DFT results

Compound, Method, Remark, Result
one Al atom on suspended single-layer 1H-WSe₂ with a pair of neighbouring V_Se in the upper face, r2SCAN+rVV10, not checked against measurements, "penetration barrier from above, relative to the landing site 2.80 eV; bottom-to-top penetration barrier (E_b) from the as-landed adsorbed state 1.67 eV"
single Co atom on freestanding 1H-MoSe₂ monolayer with one Se vacancy in the top Se layer, RPBE on r2SCAN+rVV10 geometries, not checked against measurements, "penetration barrier from above, relative to the landing site 2.27 eV; bottom-to-top penetration barrier (E_b) from the as-landed adsorbed state 0.71 eV"
single Ti adatom on a free-standing pristine 1T-PtS₂ monolayer, rev-vdW-DF2 on r2SCAN+rVV10 geometries, not checked against measurements; may not be converged; a trap on the path costs more to leave, penetration barrier through the sheet from the landing site 0.40 eV
one antimony atom on an unsupported 1H-WSe₂ monolayer with two neighbouring columns of selenium removed, rev-vdW-DF2 on r2SCAN+rVV10 geometries, not checked against measurements; leaving the opening costs more, penetration barrier through the sheet from the landing site 1.85 eV
single Mn adatom on a free-standing pristine 1T-ZrS₂ monolayer, r2SCAN+rVV10, not checked against measurements, penetration barrier through the sheet from the landing site 2.89 eV
one Ru atom on freestanding graphene with a single C vacancy surrounded by 3 substitutional N atoms in place of its rim atoms, RPBE on r2SCAN+rVV10 geometries, not checked against measurements, penetration barrier through the sheet from the landing site 3.12 eV
one W atom on free-standing graphene with a single C vacancy under 2% biaxial tensile strain, RPBE on r2SCAN+rVV10 geometries, not checked against measurements; leaving the opening costs more, penetration barrier through the sheet from the landing site 3.87 eV
one Pb atom on defect-free freestanding single-layer 1H-WSe₂, HSE06+rVV10 on r2SCAN+rVV10 geometries, not checked against measurements; assumes that the spin changes freely, penetration barrier through the sheet from the landing site 6.09 eV
Cd adatom on freestanding O-doped divacancy graphene with 4 O atoms substituted at the vacancy edge, RPBE on r2SCAN+rVV10 geometries, not checked against measurements, penetration barrier through the sheet from the landing site 2.91 eV
one Au atom on free-standing monolayer 1H-WS2 with a vacancy of one W and three of its S neighbours (cut from the upper face), HSE06+rVV10 on r2SCAN+rVV10 geometries, "not checked against measurements; from below, a trap on the path costs more to leave; leaving the opening costs more", "penetration barrier from above, relative to the landing site 0.39 eV; bottom-to-top penetration barrier (E_b) from the as-landed adsorbed state 0.28 eV"
one Na atom on free-standing pristine monolayer 1H-MoTe2, RPBE on r2SCAN+rVV10 geometries, not checked against measurements, penetration barrier through the sheet from the landing site 3.51 eV
one V atom on free-standing graphene with a divacancy whose 4 rim atoms are alternately substituted by N and O, HSE06+rVV10 on r2SCAN+rVV10 geometries, not checked against measurements; leaving the opening costs more, penetration barrier through the sheet from the landing site 0.08 eV
Sr adatom on freestanding O-doped divacancy graphene with 4 O atoms substituted at the vacancy edge, r2SCAN+rVV10, "not checked against measurements; the highest hop lies on one face, not in the crossing", penetration barrier through the sheet from the landing site 1.50 eV
Cs adatom on substrate-free graphene with a 5/7-ring tilt grain boundary of misorientation 21.8°, HSE06+rVV10 on r2SCAN+rVV10 geometries, not checked against measurements; assumes that the spin changes freely, penetration barrier through the sheet from the landing site 16.66 eV
one Cu atom on free-standing graphene with a single C vacancy under 4% biaxial tensile strain, r2SCAN+rVV10, not checked against measurements; leaving the opening costs more, penetration barrier through the sheet from the landing site 0.53 eV
one Pd atom on free-standing monolayer 1H-TaS2 with one S vacancy in the upper face, r2SCAN+rVV10 on rev-vdW-DF2 geometries, "not checked against measurements; noisy, as this method makes the sheet falsely magnetic", "penetration barrier from above, relative to the landing site 2.60 eV; bottom-to-top penetration barrier (E_b) from the as-landed adsorbed state 2.44 eV"